* Cu2BeSiTe4 (space group I-42m): HSE06 calculated minimum direct energy gap 1.10 eV, calculated band-gap energy (incl. SOC) 0.65 eV, calculated density 5.56 g/cc, E_hull (compound itself excluded from the hull) 32 meV/atom
* VNiPt2 (space group #59): r2SCAN formation enthalpy -0.50 eV atom⁻¹
* beta-Zn2V2O7 (space group #12): an optimally tuned hybrid (PBE-based, with a spin-orbit correction) calculated difference between the minimum direct gap and the fundamental gap with the optimally tuned hybrid functional 0.23 eV
* Sr3Mg2RuO3 (space group #129): r2SCAN γ (most stable face and termination) 0.59 J m-2, Φ (lowest-energy face, lowest-energy termination) 1.03 eV